Simulation summary

trigonal SnBiLaO₆ (P3̄1c, trigonal) | r2SCAN | highest polar longitudinal frequency: 622 cm-1
cubic ordered ZnTe₀.₁₂₅Se₀.₈₇₅ (F4̄3m, cubic) | r2SCAN with spin–orbit coupling | undoped Seebeck coefficient (900 K): -543 μV/K